Calculated properties

formula & symmetry & functional & average Bader charge of Ta [e] & average Bader charge of Mo [e] & average Bader charge of Ga [e] \\
\hline
tetragonal GaMoTa & I4mm & DFT-r2SCAN & 0.69 & -0.33 & -0.36 \\